Simulation summary

r2SCAN meta-GGA gives CrRh2 (space group Cmcm) a lowest optical phonon at the zone centre (negative if imaginary) of 111.3 cm⁻¹. r2SCAN meta-GGA predicts that Ti2Ge (space group P4/nmm) has a lowest optical phonon at the zone centre (negative if imaginary) of 123.2 cm⁻¹.